First-principles data

We ran r²SCAN on bulk InSb (F-43m) in which 6.25% of the indium sites are occupied by zinc (impurity density 9.0×10²⁰ cm⁻³) (periodic doping, neutral charge state, lattice vectors held at pristine r2SCAN+rVV10 values, SOC off) (remark: not checked against measurements) and found that its computed band gap of the undoped host is 0.112 eV. We ran r²SCAN on β-Ga2O3 (C2/m) with Lu on 4.17% of the Ga sites (1.6×10²¹ cm⁻³) (periodic array of neutral dopants, site beside 6 O, at the undoped r2SCAN lattice, site symmetry m, no spin-orbit coupling) (remark: not checked against measurements) and found that its computed band gap of the undoped host is 2.964 eV and its computed gap between the doped cell's filled and empty bands (at the sampled k-points) is 3.118 eV. When MgZnO2 (Pmc21) with Ga on 12.5% of the Zn sites (2.6×10²¹ cm⁻³) (ordered alloy, periodic array of neutral dopants, at the undoped r2SCAN lattice, no spin-orbit coupling) is calculated with LAK on r2SCAN geometries (remark: not checked against measurements), the computed band gap of the undoped host is 2.852 eV. When the P-4m2 phase of InAlP2 with magnesium substituted for 6.25% of its aluminum atoms (6.8×10²⁰ dopants per cm³) (chemically ordered alloy, periodic neutral impurities, r2SCAN lattice of the undoped host, spin-orbit coupling neglected) is calculated with LAK on r2SCAN geometries (remark: not checked against measurements), the computed band gap of the undoped host is 2.322 eV. When hexagonal SiC (4H, P6₃mc) containing 7.6×10²⁰ O atoms/cm³ in place of 1.56% of the C atoms (dopants: neutral and periodic, site: quasi-cubic, neighbors: 4 Si, lattice: undoped r2SCAN, site symmetry: m, SOC: off) is calculated with r²SCAN (remark: not checked against measurements), the computed band gap of the undoped host is 2.605 eV. When As-doped β-Ga2O3 (C2/m, 4.17% of Ga sites substituted, 1.6×10²¹ cm⁻³) (uncharged dopants in a regular array, each next to 6 oxygen atoms, r2SCAN lattice as before doping, mirror-only site symmetry, SOC ignored) is calculated with LAK on r2SCAN geometries (remark: not checked against measurements), the computed band gap of the undoped host is 3.243 eV. When bulk AlP (F-43m) in which 3.12% of the aluminum sites are occupied by magnesium (impurity density 7.6×10²⁰ cm⁻³) (neutral dopants on a regular lattice, r2SCAN cell of the dopant-free crystal, SOC off) is calculated with LAK on r2SCAN geometries (remark: not checked against measurements), the computed band gap of the undoped host is 2.399 eV. We ran LAK on r2SCAN geometries on Se-substituted BP (F-43m, P-site dopant fraction 6.25%, dopant concentration 2.7×10²¹ cm⁻³) (neutral dopants on a regular lattice, r2SCAN cell of the dopant-free crystal, SOC off) (remark: not checked against measurements) and found that its computed band gap of the undoped host is 1.767 eV. When InAlP2 (P-4m2) with Be on 3.12% of the In sites (3.4×10²⁰ cm⁻³) (ordered alloy, periodic array of neutral dopants, at the undoped r2SCAN lattice, no spin-orbit coupling) is calculated with LAK on r2SCAN geometries (remark: not checked against measurements), the computed band gap of the undoped host is 2.322 eV. We ran TASK on r2SCAN geometries on bulk GaAs (F-43m) in which 3.12% of the gallium sites are occupied by scandium (impurity density 6.9×10²⁰ cm⁻³) (neutral dopants on a regular lattice, r2SCAN cell of the dopant-free crystal, SOC off) (remark: not checked against measurements) and found that its computed band gap of the undoped host is 1.550 eV and its computed gap between the doped cell's filled and empty bands (at the sampled k-points) is 1.655 eV. When AlP (F-43m) with Te on 1.56% of the P sites (3.8×10²⁰ cm⁻³) (periodic array of neutral dopants, at the undoped r2SCAN lattice, no spin-orbit coupling) is calculated with r²SCAN (remark: not checked against measurements), the computed band gap of the undoped host is 1.933 eV. When hexagonal SiC (4H, P6₃mc) containing 7.6×10²⁰ Be atoms/cm³ in place of 1.56% of the Si atoms (uncharged dopants in a regular array, each on a hexagonal site next to 4 carbon atoms, r2SCAN lattice as before doping, 3m symmetry at the dopant, SOC ignored) is calculated with TASK on r2SCAN geometries (remark: not checked against measurements), the computed band gap of the undoped host is 2.955 eV.